{"formula": "GeScInSe4", "sg": "I-4m2", "xc": "r2SCAN meta-GGA", "DOS near EF (about ±0.2 eV) [states/eV per atom]": 0.163}
{"formula": "L10 PtPd", "case": "+1.5% biaxial (001) strain at constant perpendicular cell length", "xc": "PBE+SOC", "DOS near EF (about ±0.2 eV) [states/eV per atom]": 1.699, "mean Fermi speed [10⁵ m/s]": 2.977}